Computed values

amorphous gallium zinc oxide with an atomic Ga:Zn ratio of 2:1, O atom (neighbours Ga at 1.81 Å (which has 4 O), Zn at 1.93 Å (4 O), Ga at 1.93 Å (5 O); 3.43 Å from the defect) at an O vacancy (charge +2; the missing O was bonded to 2 Ga and 1 Zn; nearest metals Ga at 1.9 Å, Ga at 2.0 Å, Zn at 2.0 Å, Zn at 3.2 Å and Ga at 3.3 Å)
functional: HSE06 on r2SCAN geometries
remark: such values missed their lab check; a learned potential made the glass; includes a lasting rearrangement of the glass
¹⁷O QCC (C_Q): 5.60 MHz
EFG asymmetry parameter η: 0.30